| Crystal | Symmetry | System | Functional | Remark | Transverse ordinary magnetoresistance Δρ/ρ0 (three-axis mean, B × mean free path = 100 T·nm) [%] | Transverse ordinary magnetoresistance Δρ/ρ0 (three-axis mean, B × mean free path = 1000 T·nm) [%] | Longitudinal orbital MR ratio [ρ(B) − ρ(0)]/ρ(0) at Bℓ = 100 T nm, three-axis mean [%] | Longitudinal orbital MR ratio [ρ(B) − ρ(0)]/ρ(0) at Bℓ = 1000 T nm, three-axis mean [%] |
|---|---|---|---|---|---|---|---|---|
| C2 La1 Ni1 | Amm2 | relaxed using the r2SCAN functional, a the shortest axis and c the longest | HSE06 + Boltzmann transport with a constant mean free path | not checked against measurements | 0.49 | 27 | 0.27 | 16 |
| LaB2C2 | P4/mbm | r2SCAN structure | LAK + Boltzmann transport with a constant mean free path | not checked against measurements | 0.34 | 11 | 0.10 | 3.6 |
| NiAs-type RhBi | - | r2SCAN-relaxed structure | r²SCAN + Boltzmann transport with a constant mean free path | not checked against measurements; the lattice has imaginary phonons at 295 K in one or more functionals | 1.1 | 26 | 0.85 | 13 |
| Co1 P1 W1 | Pnma | structure optimized with r2SCAN, axes chosen so that c > a > b | HSE06 + Boltzmann transport with a constant mean free path | not checked against measurements | 1.7 | 44 | 0.53 | 11 |
| CaHgPb | P63/mmc | r2SCAN structure | r²SCAN + Boltzmann transport with a constant mean free path | not checked against measurements | 2.7 | 56 | 0.67 | 10 |
| B4 Ir3 Zr1 | P6_3/m | r2SCAN-relaxed structure | PBEsol + Boltzmann transport with a constant mean free path | not checked against measurements | 0.82 | 31 | 0.53 | 19 |
| Pb3 Sr1 | Pm-3m | r2SCAN-relaxed structure | PBEsol + Boltzmann transport with a constant mean free path | not checked against measurements; the lattice has imaginary phonons at 295 K in one or more functionals | 6.9 | 140 | 2.5 | 22 |
| CoSb2 | Pnnm | r2SCAN structure, axes c < a < b | PBEsol + Boltzmann transport with a constant mean free path | not checked against measurements | 0.67 | 26 | 0.23 | 11 |
| Lu5 Sn3 | P6_3/mcm | r2SCAN-relaxed structure | r²SCAN + Boltzmann transport with a constant mean free path | not checked against measurements | 3.1 | 62 | 1.4 | 22 |
| γ2′-AuCd | - | structure optimized with r2SCAN, axes chosen so that c > a > b | HSE06 + Boltzmann transport with a constant mean free path | not checked against measurements | 1.5 | 31 | 0.50 | 9.2 |
| Lu3Pd4 | R-3 | r2SCAN structure | LAK + Boltzmann transport with a constant mean free path | not checked against measurements | 2.5 | 54 | 1.2 | 25 |
| Al1 Ge1 Na1 | P4/nmm | r2SCAN-relaxed structure | PBEsol + Boltzmann transport with a constant mean free path | not checked against measurements | 5.7 | 140 | 1.6 | 16 |
| half-Heusler MgCuSb | F-43m | r2SCAN structure | r²SCAN + SOC + Boltzmann transport with a constant mean free path | not checked against measurements | 1.7 | 85 | 0.90 | 16 |
| In1 La2 Ni2 | P4/mbm | r2SCAN-relaxed structure | PBEsol + Boltzmann transport with a constant mean free path | not checked against measurements | 3.5 | 69 | 1.8 | 26 |
| Cu2 Ga1 Sr1 | R-3m | r2SCAN-relaxed structure | LAK + Boltzmann transport with a constant mean free path | not checked against measurements | 1.3 | 34 | 0.93 | 17 |
| La2 Rh3 Si5 | Ibam | relaxed using the r2SCAN functional, c the shortest axis and b the longest | r²SCAN + SOC + Boltzmann transport with a constant mean free path | not checked against measurements | 5.7 | 110 | 2.7 | 38 |